Y3ZrAl8 [P3m1, No. 156] by DFT-r2SCAN → Y 4d electron count per atom (filled states) 2.3, occupied Y 4d band center relative to the Fermi level -1.86 eV, Zr 4d electron count per atom (filled states) 3.1, occupied Zr 4d band center relative to the Fermi level -1.49 eV, Al 3p electron count per atom (filled states) 2.2, occupied Al 3p band center relative to the Fermi level -3.18 eV
PbInBr2Cl [Cmcm, No. 63] by r2SCAN+rVV10 → Br 4p electron count per atom (filled states) 5.4, Br 4p-band center vs. VBM (occupied states) -2.20 eV, Cl 3p electron count per atom (filled states) 5.4, Cl 3p-band center vs. VBM (occupied states) -2.91 eV
MnScGaS4 [Pnma, No. 62] by DFT-r2SCAN → Mn 3d electron count per atom (filled states) 5.3, Mn 3d-band center vs. VBM (occupied states) -2.76 eV, Sc 3d electron count per atom (filled states) 1.5, Ga 4s electron count per atom (filled states) 0.9, Ga 4s-band center vs. VBM (occupied states) -8.58 eV, Ga 4p electron count per atom (filled states) 1.7
Sr4GeP4 [P42/nmc, No. 137] by r2SCAN+rVV10 → Ge 4s electron count per atom (filled states) 1.2, Ge 4s-band center vs. VBM (occupied states) -9.80 eV, Ge 4p electron count per atom (filled states) 2.6, P 3p electron count per atom (filled states) 4.5, P 3p-band center vs. VBM (occupied states) -1.54 eV